Calculated properties

Ca3As2P (P-62m), -1.5% uniaxial strain parallel to [0001] | r2SCAN+D3(BJ) | calculated smallest direct gap 1.380 eV
wurtzite SiGe, (0001) plane strained biaxially by +1.2% | HSE06 | calculated smallest direct gap 0.916 eV